Computed values

## Y2RhSn (space group P21/m)
r2SCAN results
lattice parameter along the a axis: 6.249 Å
lattice constant b: 3.903 Å
lattice constant c: 8.697 Å
calculated density: 6.659 g/cm3
mean nearest-neighbor separation: 2.797 Å
lattice angle β of the conventional cell: 110.1 °

## Ga4NP2As (space group P-4m2)
r2SCAN results
lattice parameter along the a axis: 3.744 Å
lattice constant c: 10.41 Å